First-principles data

Compound & Space group & Case & Functional & Remark & Result \\
\hline
La6SnP2Se3 & P-1 & Te substituting for Se (site 1 of 2), 1 in 9 & r²SCAN+SOC & - & mean density of states in a window of roughly ±0.4 eV centred on E$_F$ 0.358 states/eV per atom \\
In$_2$AlGaNAs$_3$ & #39 & - & r2SCAN meta-GGA & - & average distance between each Ga atom and its closest neighbour 2.007 Å \\
Cu$_2$CdGeSeTe$_3$ & #8 & (010) face, 12.8 Å thick film & N12 & - & ionization potential (IP) 4.72 eV \\
Fe$_3$Ge & #221 & Ge-site Co (Co$_\text{Ge}$), on 1 of 8 sublattice sites & DFT (PBEsol) & doubtful & net magnetic moment of the simulation cell (spin only) 53.8 μ_B \\
VW$_3$N$_4$ & #25 & W-site Mo (Mo$_\text{W}$) (site 1 of 3), on 1 of 12 sublattice sites & r²SCAN+SOC & - & mean density of states in a window of roughly ±0.4 eV centred on E$_F$ 0.510 states/eV per atom \\
LaNiAu$_2$ & #63 & (001) face, 11.2 Å thick film & HSE06 hybrid DFT & - & computed E$_{gap}$ 0.00 eV \\
Sc$_2$Zr$_2$Ag & #139 & - & SevenNet-l3i5 (machine-learned potential) & - & bulk elastic modulus 64 GPa \\
MgRh$_2$Al & #123 & (110) face, 4.2 Å thick film & HSE06 hybrid DFT & - & computed E$_{gap}$ 0.00 eV \\
La$_6$Ag$_2$Zn & #164 & - & DFT (PBEsol) & - & cell volume per atom 28.7 Å3/atom \\
In$_2$Al$_3$P$_5$ & #160 & (11$\bar{2}$0) face, 8.0 Å thick film & DFT (PBEsol) & - & computed smallest direct gap 1.538 eV \\
Ga$_6$N$_3$P$_2$As & #6 & neutral Li at an interstitial site (Li$_\text{i}$), supercell size: 24 atoms, reference: pure elements & HSE06 hybrid DFT & doubtful: it includes the strain energy of another functional's geometry & defect formation enthalpy ΔH$_f$ 0.64 eV \\
NbPtS$_3$Se & #6 & - & DFT-LDA & - & mean density of states in a window of roughly ±0.4 eV centred on E$_F$ 0.452 states/eV per atom \\
TaNb$_7$ & #139 & (100) face, 11.6 Å thick film & r²SCAN+SOC & - & computed E$_{gap}$ 0.00 eV \\
CsInBr$_3$ & #2 & (010) face, 7.5 Å thick film & MS1 & doubtful: it includes the strain energy of another functional's geometry & specific surface energy 0.10 J/m2 \\
Ir$_2$ZnGa & #225 & neutral antisite Ir on the Zn sublattice (Ir$_\text{Zn}$), 32-atom simulation cell & HSE12s & - & mean density of states in a window of roughly ±0.4 eV centred on E$_F$ 0.206 states/eV per atom \\
VIr2Al8 & Immm & Si substituting for Al (next to 7 Al, 3 Ir and 1 V), 1 in 32 & DFT (PBEsol) & - & energy of substitution 0.25 eV \\
Au5Sn & R32 & Pd substituting for Sn, 1 in 4 & DFT (PBEsol) & doubtful & energy of substitution 0.34 eV \\
Fe$_6$PtPdNi$_4$ & #99 & - & HSEsol & - & mean density of states in a window of roughly ±0.4 eV centred on E$_F$ 0.427 states/eV per atom; spin polarization near E$_F$ -49.29 %; maximum local spin moment 3.338 μ_B \\
BaTiO$_3$ & #20 & Ti-site Pt (Pt$_\text{Ti}$) (site 1 of 2), on 1 of 6 sublattice sites & SevenNet-0 (machine-learned potential) & - & energy of substitution 7.85 eV \\
ScGaO$_3$ & #185 & - & r2SCAN meta-GGA & - & cell volume per atom 11.0 Å3/atom \\
MgSc$_2$Au & #123 & Mg-site Ag (Ag$_\text{Mg}$), on 1 of 8 sublattice sites & HSE06 hybrid DFT & - & mean density of states in a window of roughly ±0.4 eV centred on E$_F$ 0.380 states/eV per atom \\
α-PbO$_2$ & - & Pb-site Al (Al$_\text{Pb}$), on 1 of 8 sublattice sites & DFT (PBEsol) & - & net magnetic moment of the simulation cell (spin only) 1.074 μ_B; maximum local spin moment 0.421 μ_B \\
Pt$_4$Ag$_5$ & #139 & (110) face, 12.0 Å thick film & DFT (PBEsol) & - & work function φ 5.42 eV \\
ScIn$_3$Al$_4$N$_8$ & #5 & - & r²SCANh & - & computed largest gap near E$_F$ 2.979 eV; computed gap between the highest occupied and lowest unoccupied levels 2.979 eV \\